First-principles data

Formula  Symmetry  Case  Theory  Remark  Result
B2 NiMn  -  on the lattice of NiZn  PBE  without LO-TO splitting  highest Γ-point phonon frequency 256 cm⁻¹
VSn2S5Se  P3m1  -  rev-vdW-DF2  -  volume 21.7 A^3/atom
intermetallic NiCu3  Pmmm  on the lattice of PtCu3  PBE  -  ⟨vF⟩ 4.445 10⁵ m/s
Hf2Zr3Ti3N8 (hafnium zirconium titanium nitride)  P2/m  -3% biaxial strain in the (001) plane  PBEsol  -  a-axis lattice constant 6.053 Å; b 3.035 Å; c lattice constant 8.964 Å; theoretical density 8.936 g/cm³; nearest-neighbor distance averaged over all atoms 2.120 Å; shortest N–X distance (X in the first shell) 2.075 Å
CuPt-ordered In2PAs  R3m  +1% uniaxial strain along [0001]  HSE03  -  calculated E_gap 0.62 eV
fluorite CdF2  Fm-3m  +2% biaxial strain in the (111) plane, other dimensions held  PBE  -  nearest-neighbor distance averaged over all atoms 2.381 Å; shortest Cd–X distance (X in the first shell) 2.381 Å; maximum distance from Cd to its first-shell neighbors 2.419 Å
intermetallic Hf2RhGa  Pmmm  -  PET-OMat-S (machine-learned potential)  -  volume 17.9 A^3/atom
SnSi2O6  C2  -  MACE-MPA-0 (machine-learned potential)  -  volume 14.9 A^3/atom